First-principles data

Cu$_{2}$ZnSnS$_{3}$Se (C2, #5) by r²SCAN+D3(BJ) (remark: doubtful: it includes the strain energy of another functional's geometry) -> energy difference ΔE with respect to the P1 arrangement having 50% dissimilar-atom pairs 0.909 meV atom⁻¹
Ni$_{2}$OSe (R$\bar{3}$m, #166) by SevenNet-l3i5 (machine-learned potential) -> elastic tensor component C$_{44}$ 60.89 GPa, ν$_{H}$ 0.363, polycrystalline longitudinal sound velocity 5.587 km s⁻¹, transverse sound velocity v$_{t}$ of the polycrystalline aggregate 2.594 km s⁻¹, elastic Debye temperature θ$_{D}$ 374.7 K
Ge₃SSeTe (Cm) by revTPSS (remark: doubtful: it includes the strain energy of another functional's geometry) -> formation energy -0.17 eV atom⁻¹
Cu2AlGaS4 (I-4), -3% biaxial strain in the (001) plane by r²SCAN+D4 -> energy relative to the unstrained structure 11.23 meV atom⁻¹, average in-plane stress (tensile positive) -3.373 GPa
NiCo$_{2}$Al$_{2}$ (P3m1, #156) by LDA -> D(E) averaged from about 0.2 eV below to about 0.2 eV above E$_{F}$ 1.243 states/eV per atom, spin polarization near E$_{F}$ -49.63 %
Pd$_{5}$IrGeSi$_{2}$ (Amm2, #38), under biaxial strain of +3% in the (010) plane, other dimensions fixed by PET-OMAD-S (machine-learned potential) -> energy relative to the unstrained structure 27.35 meV atom⁻¹, average in-plane stress (tensile positive) 9.408 GPa
NaBiO$_{3}$ (R$\bar{3}$, #148), with the lattice vectors of NaNbO$_{3}$ by GLLB-SC (remark: doubtful) -> direction-averaged hole mass m$_{h}$ (harmonic mean) 3.264 m_e
Ce2NiSi3 (P-6m2) by PBEsol -> volume per atom 18.5 Å³/atom